Simulation summary

Compound  Space group  Case  Theory  Remark  CBM effective mass [m0]
monoclinic GeSn₂N₄  P2₁/m  +2% biaxial strain in the (001) plane  GGA-PBE  doubtful: the gap is so narrow that the bands may be inverted  0.09
monoclinic Pb₂ZrSnO₆  Cm  -  r²SCAN  -  0.35